First-principles data

Q: What does PW91 give for the (11-20) surface of ferroelectric LiNbO3 (space group R3c) (10.4 Å film) (remark: doubtful: it includes the strain energy of another functional's geometry)?
A: The surface energy per unit area is 0.94 J/m².